{"formula": "SrPd4Si", "sg": "#51", "case": "Y atom occupying a Sr lattice site (Y_{Sr}), 1/4 substitution", "xc": "MS0", "near-Fermi-level density of states (DOS, window half-width ≈ 0.4 eV) [states/eV per atom]": 0.334}
{"formula": "Ta2NbN3", "sg": "P63/mmc", "case": "neutral Ta vacancy, 48-atom cell", "xc": "hybrid DFT (HSE06)", "near-Fermi-level density of states (DOS, window half-width ≈ 0.4 eV) [states/eV per atom]": 0.230}
{"formula": "BaMgCuAs2", "sg": "#119", "case": "neutral Cu vacancy (V_{Cu}), 25-atom supercell", "xc": "DFT (LDA)", "near-Fermi-level density of states (DOS, window half-width ≈ 0.4 eV) [states/eV per atom]": 0.517}
{"formula": "YNi3AlB", "sg": "#191", "case": "neutral Ni vacancy (V_{Ni}), 36-atom supercell", "xc": "hybrid DFT (HSE06)", "near-Fermi-level density of states (DOS, window half-width ≈ 0.4 eV) [states/eV per atom]": 0.402}
{"formula": "Au5Ag6Sn", "sg": "#71", "case": "neutral Au on the Ag site (Au_{Ag}) (next to 4 Ag, 6 Au and 2 Sn), 36-atom supercell", "xc": "DFT-PBEsol", "near-Fermi-level density of states (DOS, window half-width ≈ 0.4 eV) [states/eV per atom]": 0.288}
{"formula": "MgGa6Al", "sg": "#123", "case": "neutral Al vacancy (V_{Al}), 32-atom supercell", "xc": "HISS", "near-Fermi-level density of states (DOS, window half-width ≈ 0.4 eV) [states/eV per atom]": 0.312}
{"formula": "Sr2CuO3", "sg": "#71", "case": "vanadium atom occupying a Sr lattice site, 1/10 substitution", "xc": "DFT-PBEsol", "remark": "doubtful: the cells may be in different spin or electronic states, so their differences needn't come from the stated change", "near-Fermi-level density of states (DOS, window half-width ≈ 0.4 eV) [states/eV per atom]": 0.173}
{"formula": "Bi2Pd", "sg": "#225", "xc": "hybrid DFT (HSE06)", "near-Fermi-level density of states (DOS, window half-width ≈ 0.4 eV) [states/eV per atom]": 0.329}
{"formula": "SrCu3Si2", "sg": "#194", "xc": "vdW-DF3-opt1", "near-Fermi-level density of states (DOS, window half-width ≈ 0.4 eV) [states/eV per atom]": 0.376}
{"formula": "CaPd4Ge2", "sg": "P42/mnm", "case": "Ag substituting for Pd, 1 in 16", "xc": "r2SCAN+rVV10", "near-Fermi-level density of states (DOS, window half-width ≈ 0.4 eV) [states/eV per atom]": 0.436}
{"formula": "HfZr4CN4", "sg": "#107", "case": "S atom occupying a N lattice site (S_{N}) (site 2 of 4), 1/20 substitution", "xc": "DFT-PBEsol", "near-Fermi-level density of states (DOS, window half-width ≈ 0.4 eV) [states/eV per atom]": 0.284}
{"formula": "Mg9In2Al", "sg": "#123", "case": "Ca atom occupying a Mg lattice site (Ca_{Mg}) (site 1 of 4), 1/36 substitution", "xc": "r2SCAN+SOC", "near-Fermi-level density of states (DOS, window half-width ≈ 0.4 eV) [states/eV per atom]": 0.392}
{"formula": "La8PtPd5", "sg": "#82", "case": "Ni atom occupying a Pd lattice site (Ni_{Pd}) (site 1 of 2), 1/10 substitution", "xc": "DFT-PBEsol", "near-Fermi-level density of states (DOS, window half-width ≈ 0.4 eV) [states/eV per atom]": 0.983}
{"formula": "LaPtSn", "sg": "#157", "case": "neutral Sn vacancy (V_{Sn}), 27-atom supercell", "xc": "HISS", "near-Fermi-level density of states (DOS, window half-width ≈ 0.4 eV) [states/eV per atom]": 0.344}
{"formula": "CaZrCu2", "sg": "P4/mmm", "case": "Ta substituting for Zr, 1 in 8", "xc": "DFT-PBEsol", "near-Fermi-level density of states (DOS, window half-width ≈ 0.4 eV) [states/eV per atom]": 0.794}
{"formula": "CoPt4Ni3Si8", "sg": "#6", "case": "neutral Co on the Pt site (Co_{Pt}) (site 4 of 4), 32-atom supercell", "xc": "vdW-DF2", "near-Fermi-level density of states (DOS, window half-width ≈ 0.4 eV) [states/eV per atom]": 0.278}
{"formula": "Ba3Pt7Sn2", "sg": "#12", "case": "neutral C in an interstitial position (C_{i}), 36-atom supercell", "xc": "DFT-PBEsol", "near-Fermi-level density of states (DOS, window half-width ≈ 0.4 eV) [states/eV per atom]": 0.394}
{"formula": "LaScGa6", "sg": "#123", "case": "Ge atom occupying a Ga lattice site (Ge_{Ga}) (next to 8 Ga, 2 La and 2 Sc), 1/24 substitution", "xc": "DFT-PBEsol", "near-Fermi-level density of states (DOS, window half-width ≈ 0.4 eV) [states/eV per atom]": 0.432}
{"formula": "Nb2Ge", "sg": "I4/mcm", "case": "neutral N interstitial, 24-atom cell", "xc": "hybrid DFT (HSE06)", "near-Fermi-level density of states (DOS, window half-width ≈ 0.4 eV) [states/eV per atom]": 0.495}
{"formula": "V2CSi", "sg": "#194", "case": "neutral C on the Si site (C_{Si}), 32-atom supercell", "xc": "hybrid DFT (HSE06)", "near-Fermi-level density of states (DOS, window half-width ≈ 0.4 eV) [states/eV per atom]": 0.345}
{"formula": "Pd8Te7Cl", "sg": "#25", "case": "middle impurity pair", "xc": "DFT-PBEsol", "near-Fermi-level density of states (DOS, window half-width ≈ 0.4 eV) [states/eV per atom]": 0.541}
{"formula": "La2Pt3AgSn4", "sg": "P-4m2", "case": "Bi substituting for Sn (site 2 of 3), 1 in 16", "xc": "optB88-vdW", "near-Fermi-level density of states (DOS, window half-width ≈ 0.4 eV) [states/eV per atom]": 0.463}
{"formula": "Zr4BN2", "sg": "Cmcm", "case": "O substituting for N, 1 in 12", "xc": "MGGAC", "near-Fermi-level density of states (DOS, window half-width ≈ 0.4 eV) [states/eV per atom]": 0.362}
{"formula": "TiWN2", "sg": "#156", "case": "neutral Ti on the W site (Ti_{W}) (site 1 of 2), 32-atom supercell", "xc": "DFT (r2SCAN)", "near-Fermi-level density of states (DOS, window half-width ≈ 0.4 eV) [states/eV per atom]": 0.527}
{"formula": "HfTaNbN3", "sg": "#156", "case": "neutral Hf vacancy (V_{Hf}) (site 2 of 2), 48-atom supercell", "xc": "SOGGA", "near-Fermi-level density of states (DOS, window half-width ≈ 0.4 eV) [states/eV per atom]": 0.262}
{"formula": "Zr3HfTi2Pd6", "sg": "#65", "xc": "r2SCAN+SOC", "near-Fermi-level density of states (DOS, window half-width ≈ 0.4 eV) [states/eV per atom]": 0.922, "enthalpy of mixing ΔH_mix from the P4/mmm end members ZrTiPd2 and ZrHfPd2 [meV per atom]": 2.691}
{"formula": "TiVFeCo", "sg": "F-43m", "xc": "r2SCAN+rVV10", "near-Fermi-level density of states (DOS, window half-width ≈ 0.4 eV) [states/eV per atom]": 0.773, "spin polarisation in the vicinity of the Fermi level [%]": 55.53, "largest on-site spin moment [μB]": 1.546}
{"formula": "RuPdGaAl", "sg": "#216", "case": "Sn atom occupying a Ga lattice site (Sn_{Ga}), 1/8 substitution", "xc": "HISS", "near-Fermi-level density of states (DOS, window half-width ≈ 0.4 eV) [states/eV per atom]": 0.312}
{"formula": "PdTeI", "sg": "#131", "xc": "WC", "remark": "doubtful", "near-Fermi-level density of states (DOS, window half-width ≈ 0.4 eV) [states/eV per atom]": 0.401}
{"formula": "BaPd5Ga2", "sg": "#71", "case": "Au atom occupying a Pd lattice site (Au_{Pd}) (9-fold site), 1/20 substitution", "xc": "r2SCAN+SOC", "near-Fermi-level density of states (DOS, window half-width ≈ 0.4 eV) [states/eV per atom]": 0.331}
{"formula": "In3Al2N3As2", "sg": "#8", "case": "neutral Li in an interstitial position (Li_{i}), 30-atom supercell", "xc": "vdW-DF-cx", "near-Fermi-level density of states (DOS, window half-width ≈ 0.4 eV) [states/eV per atom]": 0.111}
{"formula": "D019 Fe3Ge", "case": "Ni atom occupying a Fe lattice site (Ni_{Fe}), doped with 5.56% nickel", "xc": "hybrid DFT (HSE06)", "near-Fermi-level density of states (DOS, window half-width ≈ 0.4 eV) [states/eV per atom]": 0.324, "spin polarisation in the vicinity of the Fermi level [%]": -25.13, "cell spin magnetic moment [μB]": 49.72, "largest on-site spin moment [μB]": 3.102}